Computed values

PBEsol run on cadmium arsenide (CdAs2) (#98) finished: computed Eg = 0.26 eV [measured: band gap 1.0 eV (tetragonal)]
rSCAN run on MgCdTe2 (P-4m2) finished: average electron effective mass = 0.15 m_0
PBE+D3 run on Bi1 Sb1 Se1 Te2, nanosheet, bilayer, parallel stacking, Te over Se finished: interlayer binding energy Eb of the two sheets = 0.353 J m⁻²
PET-OMat-S (machine-learned potential) run on manganese iron nickel germanide (MnFeNi2Ge2) (#164), superlattice with 1/1 periodicity finished: modulus of rigidity (Hill average) = 53.81 GPa, modulus of elasticity (Hill average) = 141.2 GPa, frequency of the highest optical mode at Γ in the computed cell = 275.7 cm^-1
PBE run on titanium palladium nickel silicide (TiPd2NiSi4) (#6) finished: volume per atom = 14.4 A^3/atom
HSE06@PBE run on ordered In0.5Ga0.5S, nanosheet, bilayer, parallel stacking, S over In (remark: doubtful) finished: electron affinity χ = 4.62 eV
r2SCAN run on O8 Si1 Sn1 Zr2 (#119) finished: computed Eg = 4.20 eV
r2SCAN+rVV10 run on SnGeSeS (Pm) finished: harmonic average of the effective mass of holes over crystal directions = 0.434 m_0
PBE run on Al1 Ge1 La2 Pt4 Si2 (#11), superlattice with 2/2 periodicity finished: E_form = -1.08 eV per atom
SevenNet-0 (machine-learned potential) run on scandium niobium oxide (ScNbO4) (#65) finished: modulus of rigidity (Hill average) = 75.65 GPa, modulus of elasticity (Hill average) = 198.7 GPa, frequency of the highest optical mode at Γ in the computed cell = 743.2 cm^-1
r2SCAN+D3(BJ) run on Ga1 In1 Se1 Te1, nanosheet, bilayer, one layer rotated by 180°, Te at the hollow site (remark: doubtful) finished: ionisation energy = 5.89 eV
PBE run on VTaO4 (I-4m2) (remark: doubtful: it includes the strain energy of another functional's geometry) finished: E_form = -2.64 eV per atom
PBE+SOC run on Al1 Ga1 N1 P1 (#6), superlattice with 1/1 periodicity finished: DOS near EF (about ±0.4 eV) = 0.070 states/eV per atom
r2SCAN+rVV10 run on indium selenide (InSe), nanosheet, bilayer, parallel stacking, Se over In finished: ionisation energy = 5.92 eV
PBEsol run on Al1 As1 B1 Sb1 (#6), superlattice with 1/1 periodicity finished: average distance d_avg from Sb to the 4 nearest atoms = 2.465 angstrom, average distance d_avg from As to the 4 nearest atoms = 2.297 angstrom
LDA run on lead bismuth telluride (PbBi2Te4), nanosheet, bilayer, parallel stacking, Te over Te finished: ionisation energy = 5.47 eV